Simulation summary

formula  symmetry  system  theory  remark  surface formation energy [J/m^2]
Mo<sub>4</sub>TaTi<sub>2</sub>W<sub>2</sub>  C2/m, monoclinic  (100) facet, 19.1 Å thick film  DFT-LDA  doubtful: it includes the strain energy of another functional's geometry  3.59
Sr2CuP2O8  C2/m  (001) surface, 18.8 Å film  SevenNet-l3i5 (machine-learned potential)  not the ground state  0.37
magnesium cyanamide  I-42d, tetragonal  (110) facet, 12.6 Å thick film  r²SCAN  doubtful: the cells may differ in a second way, such as a distortion that only some of them made, so their differences needn't come from the stated change  0.38
YScInN3  Pmmn  (010) surface, 7.1 Å film  r²SCAN  -  1.05
ordered Ta<sub>0.8</sub>Nb<sub>0.2</sub>Mo  P4/mmm, tetragonal  (110) facet, 6.8 Å thick film  GGA-PBEsol  -  3.07
La<sub>2</sub>LuO<sub>6</sub>Sc  P3m1, trigonal  (11-20) facet, 7.4 Å thick film  SOGGA  doubtful: it includes the strain energy of another functional's geometry  0.93
NbPdSi  P-62m, hexagonal  (10-10) facet, 3.7 Å thick film  DFT-LDA  doubtful: it includes the strain energy of another functional's geometry  2.57
AsBa<sub>2</sub>MgSb  Cmc2<sub>1</sub>, orthorhombic  (100) facet, 9.5 Å thick film  SG4  doubtful: it includes the strain energy of another functional's geometry  0.69